Simulation summary

the reaction Rh(MeCp)* → Rh(cyclo[C(CH2)CHCHCHCH])* + H* on Rh(100) was studied in harmonic transition-state theory on r²SCAN+rVV10//rev-vdW-DF2 (remark: the same calculation in rev-vdW-DF2 missed its lab check on barriers; a ligand is bound by another atom than usual; an adsorbate's ring lies on the surface, and has nearly left its metal; the barrier may be too low, as DFT didn't follow the whole path), where its log10 of the rate constant of the forward reaction in s⁻¹ at 200 °C equals 9.0, its log10 of the rate constant of the forward reaction in s⁻¹ at 300 °C equals 9.7 and its log10 of the rate constant of the forward reaction in s⁻¹ at 400 °C equals 10.2. Within harmonic transition-state theory on RPBE//rev-vdW-DF2, the reaction AlCl3F* → AlCl3* + F* on Al-terminated Al3Ta(110) precovered with 8.6 F per nm² (1.4 nm² cell) (remark: the surface itself rearranges; an adsorbed state may be short-lived; only an estimate, as no saddle converged; may be too fast, as any rise to the separated fragments isn't counted) is found to have a log10 of the rate constant of the forward reaction in s⁻¹ at 200 °C of -5.9, a log10 of the rate constant of the forward reaction in s⁻¹ at 300 °C of -2.6 and a log10 of the rate constant of the forward reaction in s⁻¹ at 400 °C of -0.2. Within harmonic transition-state theory on r²SCAN+rVV10//rev-vdW-DF2, the reaction Si3H8* → SiH3SiH2SiH2* + H* on Si-terminated CoSi2(111) precovered with 0.7 iPr-dad per nm² (1.49 nm² cell, iPr-dad: 1,4-diisopropyl-1,4-diazabutadiene) (remark: the same calculation in rev-vdW-DF2 missed its lab check on clean surfaces' barriers) is found to have a log10 of the rate constant of the forward reaction in s⁻¹ at 200 °C of 9.1, a log10 of the rate constant of the forward reaction in s⁻¹ at 300 °C of 9.7, a log10 of the rate constant of the forward reaction in s⁻¹ at 400 °C of 10.1 and a common logarithm of the reaction probability per surface collision from the gas phase at 300 °C, layer blocking not included of -1.7. the reaction CH3CCHC(CH3)O* → CH3CCHCCH3* + O* on Al-terminated NiAl(100) was studied in harmonic transition-state theory on r²SCAN+rVV10//rev-vdW-DF2 (remark: the same calculation in rev-vdW-DF2 missed its lab check on barriers; a lower path, on which other bonds change too, may exist), where its log10 of the rate constant of the forward reaction in s⁻¹ at 200 °C equals 8.2, its log10 of the rate constant of the forward reaction in s⁻¹ at 300 °C equals 9.0, its log10 of the rate constant of the forward reaction in s⁻¹ at 400 °C equals 9.6 and its log10 kb (s⁻¹ per site, unit coverages) at 300 °C equals -3.3.